| Compound | Space group | Theory | DOS within ~0.4 eV of EF [states/eV per atom] | Spin polarisation near the Fermi level [%] | Maximum local spin moment [μ_B] |
|---|---|---|---|---|---|
| Sc3CoCu2 | Cmmm | HSE12 | 0.489 | -1.99 | 1.599 |